Simulation summary

Crystal & Space group & System & Theory & Computed energy gap [eV] & expt. \\
\hline
rocksalt AlN & - & -1.5% isotropic strain within the (111) plane & r²SCAN & 5.6 & unstrained AlN (wurtzite, P63mc): band gap = 6.1 eV (0 K) \\
Cd2SSe & Pmc21 & - & B1WC & 1.8 & - \\
Ta$_{6}$CN$_{5}$ & R32 & - & AM05 & 0.0 & - \\
BaSr$_{2}$NiSi$_{2}$O$_{8}$ & P$\bar{3}$m1 & - & HSE06 & 5.5 & - \\
Ru2Si3 & P-3m1 & - & HSE06 & 0.0 & Ru2Si3 (orthorhombic, Pbcn): band gap = 1.04 eV (single crystal, from electrical measurements) \\
ZrTi3C4 & Pm-3m & - & GGA-PBEsol & 0.0 & - \\
ZrPdAg & I4mm & - & HSE06 & 0.0 & - \\
NbSi3CGe3 & R3m & - & HSE06 & 0.0 & - \\
HgBeZn2S2Se2 & P2 & - & HSE06 & 2.1 & - \\
Zr$_{2}$V$_{3}$Mn & R$\bar{3}$m & - & HISS & 0.0 & - \\
TlO & I4/mmm & - & mBJ & 0.0 & - \\
PtCu3 & Pm-3m & - & HSE06 & 0.0 & band gap = 0 eV (ordered L1_2, metallic, no gap) \\
Pb$_{4}$SnSTe$_{4}$ & R$\bar{3}$m & +2% isotropic strain within the (10$\bar{1}$0) plane & MS-B86bl & 0.2 & - \\
CGeSi8 & R3m & - & GFN1-xTB (tight binding) & 0.0 & - \\
Ca$_{4}$Si$_{2}$Se$_{7}$S & Pm & -0.8% isotropic strain within the (100) plane & GGA-PBEsol & 2.3 & - \\
Ga$_{3}$Al$_{2}$AsSb$_{4}$ & Imm2 & - & evGW0@r2SCAN & 1.1 & - \\